DFT results

formula	system	method	remark	result
low-density amorphous InGaZnO4 (4.75 g/cm³)	In atom (bonded to 4 O; 1.98 Å from the defect) at an O vacancy (charge +2; the missing O was bonded to 1 In and 2 Ga; nearest metals In at 2.0 Å, Ga at 2.7 Å, Ga at 3.0 Å, Ga at 3.2 Å and Ga at 3.7 Å)	HSE06 on r2SCAN geometries	such values missed their lab check, which had only other elements; a learned potential made the glass; includes a lasting rearrangement of the glass	indium-115 quadrupolar coupling C_Q 296 MHz
a free-standing (001) film of 6 cation layers cut from monoclinic (P21/c) HfO2	2×1 cell, bare, doped with 1 Si for Hf per 53 Å² cell, dopants in the second cation layer	r2SCAN+rVV10	not checked against measurements	Si solution energy E_sol (α-cristobalite as source, monoclinic HfO2 as by-product) 1.232 eV per Si; vacuum-level step change ΔΔE_vac (doped minus undoped, dopant side minus opposite side) -0.23 eV
pair of neutral Nb and I atoms in vacuum	lowest state found, E(AB) − E(A) − E(B)	scalar-relativistic r2SCAN	not checked against measurements	two-body interaction energy at 1.4 Å separation 56.72 eV; two-body interaction energy at 1.5 Å separation 37.80 eV; two-body interaction energy at 1.6 Å separation 24.58 eV; two-body interaction energy at 1.8 Å separation 9.344 eV; two-body interaction energy at 2 Å separation 1.905 eV; two-body interaction energy at 2.2 Å separation -1.539 eV
one Li atom on free-standing monolayer 1T-TiS2 with two S vacancies, one in each face and as close as they can be	-	rev-vdW-DF2 on r2SCAN+rVV10 geometries	the same calculation in r2SCAN+rVV10 missed its lab check; the empty opening is metastable	E_ads at the most favorable site, referenced to the isolated atom, positive for binding 3.12 eV; energy at the penetration transition state, referenced to the free atom -1.72 eV; ΔE_min (ref. adatom on pristine sheet) 0.27 eV; transition-state energy of through-layer migration, adatom on the pristine layer as reference 1.67 eV
surface reaction IrF2* + H* ⟶ IrF* + HF* on the Al/Ir-terminated IrAl(110) slab	-	r2SCAN+rVV10//rev-vdW-DF2	the same calculation in rev-vdW-DF2 missed its lab check; the surface itself rearranges; a lower path, on which other bonds change too, may exist; only an estimate, as no saddle converged; further bonds break past the saddle	transition-state energy relative to the separately adsorbed reactants 1.45 eV
amorphous mixed oxide of indium, gallium and zinc in the atomic proportions 3:1:2	O atom (neighbours Zn at 1.98 Å (which has 4 O), In at 2.13 Å (6 O), In at 2.19 Å (6 O), In at 2.23 Å (5 O)), pristine, quenched model 2	LAK ΔSCF on r2SCAN geometries	not checked against measurements; a learned potential made the glass	EB(O 1s) − ⟨EB(O 1s, defect-free film)⟩ -0.53 eV
NH3 on clean Ni(111)	intact molecule, surface coverage 1.20 nm^-2	r2SCAN+rVV10	-	net Bader charge of the adsorbate 0.12 e; ΔΦ -1.06 eV; modulus of the adsorbate's Hirshfeld-projected spin magnetic moment 0.02 μB
non-crystalline In-Zn oxide of metal composition In:Zn = 1:3	O atom (bonded to 4 Zn; 3.11 Å from the defect) at an O vacancy (charge +2; the missing O was bonded to 2 In and 2 Zn; nearest metals In at 1.6 Å, Zn at 2.8 Å, In at 2.8 Å, Zn at 3.2 Å and Zn at 3.2 Å)	LAK on r2SCAN geometries	such values missed their lab check; a learned potential made the glass; includes a lasting rearrangement of the glass	¹⁷O quadrupole coupling C_Q (eQV_zz/h) 2.91 MHz
H-terminated Si(111) (one H per surface Si atom)	etch step (*Si)GeI3 → *SiI + GeI2(g) (GeI2 leaving), cell area 1.15 nm²	transition-state theory on r2SCAN+rVV10	this method missed its lab check on barriers	log10(k/s⁻¹) for barrier crossing at 25 °C -3.9; log10(k/s⁻¹) for barrier crossing at 250 °C 3.3; log10(k/s⁻¹) for barrier crossing at 600 °C 7.1
amorphous mixed oxide of indium, gallium and zinc in the atomic proportions 2:2:1	random atom, no defects introduced	r2SCAN ΔSCF	not checked against measurements; a learned potential made the glass	O 1s core-level binding energy shift relative to the O average in the defect-free film, averaged over the 4 sites bonded to 3 In and 1 Ga 0.23 eV; O 1s core-level binding energy shift relative to the O average in the defect-free film, averaged over the 6 sites bonded to 3 In and 1 Zn -0.03 eV; O 1s core-level binding energy shift relative to the O average in the defect-free film, averaged over the 13 sites bonded to 1 In and 2 Ga 0.36 eV; mean shift in O 1s core-electron binding energy (ΔCEBE) across the 3 sites whose first coordination shell is 1 In, 2 Ga and 1 Zn, measured from the O average in the defect-free film 0.42 eV; mean shift in O 1s core-electron binding energy (ΔCEBE) across the 8 sites whose first coordination shell is 1 In, 1 Ga and 1 Zn, measured from the O average in the defect-free film -0.34 eV; mean shift in O 1s core-electron binding energy (ΔCEBE) across the 3 sites whose first coordination shell is 1 In, 1 Ga and 2 Zn, measured from the O average in the defect-free film 0.61 eV
clean (100)-oriented TiN surface	intact adsorbed trisilylamine, coverage = 0.86/nm2	r2SCAN on r2SCAN+rVV10 geometries	at best metastable, as a reacted form is lower	adsorbate-modified work function 3.00 eV
AlN (wurtzite), Sb content 25% of cation sites	fully relaxed Al36Sb12N48 supercell, one special quasi-random structure	DFT (LDA)	not checked against measurements	unit-cell dimension a 3.229 Å; c-axis lattice parameter 5.141 Å
2H-tungsten disulfide	Cl dopant on a S site (ClS), under the most favourable growth conditions for the dopant, Δμ_Cl = -1.42 eV and Δμ_S = -1.37 eV relative to the elemental phases	r2SCAN+rVV10 with HSE06 band edges	not checked against measurements	formation energy in the +1 charge state with the Fermi level at the valence band maximum 0.43 eV; formation energy in the 0 charge state with the Fermi level at the valence band maximum 1.57 eV; formation energy in the -1 charge state with the Fermi level at the valence band maximum 3.10 eV; defect formation energy E^f for a mid-gap Fermi level 1.22 eV
Hf0.5Zr0.5O2 (polar orthorhombic, Pca2_1) co-doped with Al on 12.5% and Ge on 6.25% of cation sites, with charge-compensating vacancies on 3.12% of the O sublattice	stress-free, one Hf13Zr13Al4Ge2O62 SQS, monodomain, 1 = long axis, 3 = polarization direction with fluorite as the nonpolar reference	DFT-PBEsol	not checked against measurements; the polar phase is strongly distorted	stiffness matrix element C44 69 GPa; stiffness matrix element C55 38 GPa; stiffness matrix element C66 82 GPa
fluorosilicate glass (SiOF) with 7% F (modelled as Si36F8O68)	one triplet O2 molecule	transition-state theory on r2SCAN+rVV10	not checked against measurements; the glass is a bond-switching model; the search can miss sites where the gas takes an electron or reacts; uncertain by an order of magnitude or more; a real film may be far more permeable; in some cells the top is approximate, as no saddle converged	median log10 gas permeability over 5 cells (mol·m⁻¹·s⁻¹·Pa⁻¹, dilute limit, 25 °C) -20.6; median log10 gas permeability over 5 cells (mol·m⁻¹·s⁻¹·Pa⁻¹, dilute limit, 200 °C) -18.5; median log10 gas permeability over 5 cells (mol·m⁻¹·s⁻¹·Pa⁻¹, dilute limit, 400 °C) -17.4; median log10 gas permeability over 5 cells (mol·m⁻¹·s⁻¹·Pa⁻¹, dilute limit, 900 °C) -16.1
O-vacancy defect with SH added, near the a-HfO2/a-In2O3 heterointerface	0.6 angstroms inside the In2O3 (amorphous) from interface 1	HISS	one site in one model; a lower structure may be missing; the passivant doesn't stay bonded at the defect; includes a wider rearrangement of the stack; not checked against measurements	energy gain upon attaching a gas-phase SH radical (EF − E_VBM = 0 in amorphous In2O3) 4.48 eV; binding energy relative to an isolated SH radical (positive if bound) with the Fermi level at midgap of amorphous In2O3 3.00 eV